Simulation summary

dissociation of Mo(NH2)Cl4* into MoCl4* and NH2* on Mo/N-terminated β-Mo2N(001); rev-vdW-DF2 (remark: this method puts whole depositions too far uphill); reaction energy with each species adsorbed separately -0.19 eV